[HSE06 hybrid DFT] wurtzite GaN [P63mc], Ca on Ga's site next to Mg on Ga's site (remark: the host may rearrange around Ca_Ga–Mg_Ga(+1)): binding energy of the complex for (Ca_Ga-Mg_Ga)^{•} formed from Ca_Ga^{•} + Mg_Ga^{×} (energy released on pairing) = 0.74 eV
[r2SCAN+U] SmTiO3 [Pnma], (100) surface, ending in 2 O over Sm, from the bulk band edges (remark: 4f levels left out): conduction band minimum below the vacuum level = 2.35 eV
[r2SCAN meta-GGA] BaZrxTi1−xO3 (x = 0.762) [Pm-3m], disordered solid solution: ΔE_mix = 2.7 meV/atom, alloy interaction parameter = 0.075 eV per shared site, volumetric mass density = 6.14 g cm⁻³, volume in excess of the Vegard's law prediction = 0.3 %
[r2SCAN meta-GGA] (001)-oriented SrP2O6 surface [P21/c], Sr termination above O: filled surface-state position with respect to the VB maximum = 1.01 eV, energy separation of unfilled surface states below the conduction-band bottom = 1.73 eV, mean tensile surface stress (τ11 + τ22)/2 = -0.6 N/m
[r2SCAN with HSE06 band edges] γ-orthorhombic B, interstitial boron (B_i) (remark: further charges may be stable): E(+3/+2) - E_VBM = 0.41 eV, E_CBM - E(+3/+2) = 1.80 eV, E(+2/+1) - E_VBM = 0.49 eV, E_CBM - E(+2/+1) = 1.73 eV, E(+1/0) - E_VBM = 2.17 eV, E_CBM - E(+1/0) = 0.04 eV
[r2SCAN with HSE06 band edges] GeIrSe [P21], sulfur substituting for selenium (SSe), Wyckoff 2a (0.34, 0.26, 0.94), at the chemical potential limit that most favors the defect: formation energy with the Fermi level at midgap = -0.03 eV
[r2SCAN+rVV10] (100)-oriented rock-salt LaP surface, LaP termination above LaP: surface energy σ = 0.81 J m-2
[HSE06 hybrid DFT] MgCdTe2 [R3m], interstitial Cd (remark: further charges may be stable): E(+2/+1) - E_VBM = 1.65 eV, E_CBM - E(+2/+1) = 0.57 eV, E(+1/0) - E_VBM = 1.81 eV, E_CBM - E(+1/0) = 0.41 eV